Ag₄Pd₅Pt (space group P4/mmm), (110) slab, slab thickness = 3.9 Å by DFT-PBEsol -> surface energy 1.66 J/m²
CuSr₂O₃ (space group Immm) by PBEsol+DMFT -> largest lasting moment of a d shell in the paramagnet 0.142 μB, largest instantaneous moment of a d shell 0.760 μB
WGe₂ (space group I4/mmm) by DFT-PBEsol -> density of states within about 0.4 eV of the Fermi level 0.274 states/eV per atom
VHf₃S₄Se₄ (space group Pm), nanosheet, 1-layer slab by HSE06+D3(BJ) -> magnetic moment 0.08 μB per atom
MgRa₂F₆ (space group I4/mmm), (100) slab, slab thickness = 6.1 Å by DFT-HSE06 -> electron affinity 1.62 eV
Sn₆Pd₄La (space group I-42m), (001) slab, slab thickness = 10.0 Å by r²SCAN+D3(BJ) -> density of states within about 0.2 eV of the Fermi level 0.384 states/eV per atom
AgTl₂KH₄ (space group Imm2) by DFT-PBEsol (remark: doubtful: the gap is so narrow that the bands may be inverted) -> electron effective mass 0.33 electron masses
GaSF, Sn substituting for Ga in a sheet, 1 in 12 by DFT-r2SCAN (remark: doubtful) -> ionization energy 6.64 eV